Task: estimate the r2SCAN+rVV10 result for a surface Ru atom (bonded to H and 9 Ru, and to S of the adsorbate; 1.2 Å below the adsorbate-free surface's top heavy atom) beside reacted PhSH (split into C6H5S (on O and Ru) and H (on Ru)) on Ru(0001), with a quarter layer of O in hcp hollows (2×2) (coverage 0.99 per nm²) (remark: other products may be lower).
Answer: length of the Ru–H bond 1.83 Å, smallest bonded Ru–Ru distance 2.57 Å, longest Ru-Ru bond distance 2.78 Å and d(Ru–S_ads) 2.36 Å

Task: estimate the r2SCAN+rVV10 result for a surface Ru atom (bonded to H, 6 Al and 4 Ru; level with the adsorbate-free surface's top heavy atom; one of 3 alike) beside reacted SiH3(NEt2) (split into C4H11NSi (on Al and Ru) and 2 × H (on Ru)) on bare RuAl(110) (coverage 1.00 per nm²) (remark: other products may be lower).
Answer: length of the Ru–H bond 1.86 Å, shortest Ru–Al bond 2.55 Å, maximum Ru–Al bond length 2.61 Å, smallest bonded Ru–Ru distance 2.93 Å and longest Ru-Ru bond distance 3.01 Å